## ordered W0.5Mo0.5Te2 [Pmma]
rev-vdW-DF2 results
remark: doubtful
electron effective mass m*: 0.49 m_e

## ordered WS0.5Se1.5 [C2/m], sheet, number of layers: 1
GLLB-SC results
electron effective mass m*: 0.33 m_e

## B2PN [Cm]
r²SCAN results
remark: doubtful
electron effective mass m*: 0.55 m_e

## 3R-MoS2 [R3m]
non-SCC DFTB+LJ (tight binding) results
electron effective mass m*: 0.90 m_e
experiment: MoS2 (P63/mmc): electron mass = 0.85 m_e (approximate, electron-doped surface layer, density of order 1e13 cm-2, ARPES)

## Sb2Te3 [R-3m], sheet, number of layers: 1
r²SCAN results
electron effective mass m*: 0.11 m_e

## Al2B4PN5 [C222]
RPBE results
remark: doubtful
electron effective mass m*: 0.40 m_e

## BN [P-6m2], sheet, 5-layer-thick film
PW91 results
electron effective mass m*: 0.54 m_e

## LiBaH3 [Pm-3m]
r²SCAN results
electron effective mass m*: 0.41 m_e

## ordered Hf0.5Zr0.5SnS4 [Pm]
r2SCAN+D3(BJ) results
electron effective mass m*: 0.76 m_e

## Zr3GeO8 [I-42m]
GGA-PBEsol results
remark: doubtful
electron effective mass m*: 1.23 m_e

## rhombohedral SbI3 [R-3], sheet, 1 layer
LDA results
electron effective mass m*: 0.32 m_e

## In3AlGa2P2As4 [C222]
r²SCAN results
electron effective mass m*: 0.06 m_e